DFT results

Task: estimate the r2SCAN meta-GGA result for hexagonal La$_2$PdAs$_2$ [#194].
Answer: density of states within about 0.2 eV of the Fermi level 0.177 states/eV per atom

Q: What does WC give for monoclinic RuPd$_3$Ge$_4$ [#6] (+3% (001) biaxial strain, out-of-plane dimension fixed)?
A: The density of states within about 0.2 eV of the Fermi level is 0.419 states/eV per atom.

Q: What does optPBE-vdW give for monoclinic Pt$_2$PdTeSe$_5$ [#8] (remark: doubtful)?
A: The density of states within about 0.2 eV of the Fermi level is 0.312 states/eV per atom.

Task: estimate the r2SCAN meta-GGA result for tetragonal HfPd$_2$In [#123] (+0.75% uniaxial deformation along [100]).
Answer: density of states within about 0.2 eV of the Fermi level 0.464 states/eV per atom, mean Fermi velocity 4.379 10⁵ m/s, energy relative to the unstrained cell 0.286 meV/atom and uniaxial stress, positive in tension 0.670 GPa

Q: What does WC give for CrIr3 [Pm-3m] (-0.75% uniaxial strain along [111])?
A: The density of states within about 0.2 eV of the Fermi level is 0.724 states/eV per atom, the mean Fermi velocity is 5.702 10⁵ m/s, the spin polarisation near the Fermi level is 39.81 % and the largest spin moment on one atom is 1.619 μB.

Task: estimate the DFT-LDA result for tetragonal Ti$_2$Cu$_3$ [#129] (under +3.38% shear between [100] and [001]).
Answer: density of states within about 0.2 eV of the Fermi level 0.618 states/eV per atom and largest spin moment on one atom 0.001 μB

Task: estimate the DFT-LDA result for SrAu2Ga2 [Fddd].
Answer: density of states within about 0.2 eV of the Fermi level 0.484 states/eV per atom

Q: What does r2SCAN+D3(BJ) give for monoclinic ZrSnSe$_2$Te$_2$ [#10] (lattice fixed to that of TiSnSe$_2$Te$_2$)?
A: The density of states within about 0.2 eV of the Fermi level is 0.284 states/eV per atom, the shear modulus (Hill average) is 16.39 GPa, the Young's modulus (Hill average) is 43.71 GPa and the Poisson's ratio (Hill average) is 0.334.

Q: What does r2SCAN meta-GGA give for tetragonal Gd$_2$AgZn [#123] (under biaxial strain of +2% in the (001) plane)?
A: The density of states within about 0.2 eV of the Fermi level is 0.744 states/eV per atom, the mean Fermi velocity is 3.593 10⁵ m/s, the spin polarisation near the Fermi level is 21.18 %, the largest spin moment on one atom is 6.952 μB, the energy relative to the unstrained cell is 4.587 meV/atom and the mean in-plane stress, positive in tension is 1.529 GPa.

Task: estimate the HSE06 hybrid DFT result for monoclinic CoNi$_2$Se$_4$ [#12].
Answer: density of states within about 0.2 eV of the Fermi level 0.349 states/eV per atom

Task: estimate the r2SCAN meta-GGA result for tetragonal Sc$_5$FePd$_4$ [#123].
Answer: density of states within about 0.2 eV of the Fermi level 0.478 states/eV per atom

Task: estimate the TM result for rhombohedral RuCo$_3$Ag [#160] (under 4 GPa).
Answer: density of states within about 0.2 eV of the Fermi level 1.141 states/eV per atom, spin polarisation near the Fermi level -36.72 % and largest spin moment on one atom 1.812 μB

Q: What does HISS give for monoclinic W$_4$CoAl$_3$ [#8]?
A: The density of states within about 0.2 eV of the Fermi level is 0.314 states/eV per atom, the spin polarisation near the Fermi level is -5.47 % and the largest spin moment on one atom is 1.968 μB.

Task: estimate the HSE06 hybrid DFT result for BaCoZnAl [R3m].
Answer: density of states within about 0.2 eV of the Fermi level 0.612 states/eV per atom and mean Fermi velocity 4.756 10⁵ m/s

Q: What does DFT-LDA give for Mg2Pd6B [Fm-3m]?
A: The density of states within about 0.2 eV of the Fermi level is 0.323 states/eV per atom.

Q: What does DFT (PBEsol) give for tetragonal V$_4$FeO$_4$ [#87]?
A: The density of states within about 0.2 eV of the Fermi level is 0.501 states/eV per atom, the spin polarisation near the Fermi level is -2.80 % and the largest spin moment on one atom is 1.692 μB.

Q: What does HSE06 hybrid DFT give for tetragonal Ti$_3$RuZn$_2$ [#123] (+1% uniaxial deformation along [001])?
A: The density of states within about 0.2 eV of the Fermi level is 0.214 states/eV per atom.

Task: estimate the DFT (PBEsol) result for Mg3La4Ge [P4/mmm] (+1.5% biaxial strain in the (110) plane).
Answer: density of states within about 0.2 eV of the Fermi level 0.975 states/eV per atom, energy relative to the unstrained cell 3.522 meV/atom and mean in-plane stress, positive in tension 1.293 GPa

Q: What does TASK give for B2 RhAl [Pm-3m] (-2% biaxial strain in the (110) plane)?
A: The density of states within about 0.2 eV of the Fermi level is 0.259 states/eV per atom and the mean Fermi velocity is 6.125 10⁵ m/s.

Q: What does DFT-LDA give for Ni3AgCuIn3 [Pmm2]?
A: The density of states within about 0.2 eV of the Fermi level is 0.572 states/eV per atom.

Q: What does DFT (PBEsol) give for hexagonal MgZnSn [#194] (lattice fixed to that of MgZnGe)?
A: The density of states within about 0.2 eV of the Fermi level is 0.252 states/eV per atom.

Q: What does DFT (PBEsol) give for tetragonal ordered CoGa$_{0.8}$Al$_{0.2}$ [#123] (remark: doubtful: the average over energy may be far from the value at the Fermi level itself, and can even change the other way)?
A: The density of states within about 0.2 eV of the Fermi level is 0.625 states/eV per atom.

Task: estimate the rev-vdW-DF2 result for monoclinic PtVMoS$_6$ [#8] (under 1 GPa).
Answer: density of states within about 0.2 eV of the Fermi level 0.334 states/eV per atom

Q: What does AM05 give for cubic HfFeRhTl [#216]?
A: The density of states within about 0.2 eV of the Fermi level is 0.312 states/eV per atom and the mean Fermi velocity is 2.725 10⁵ m/s.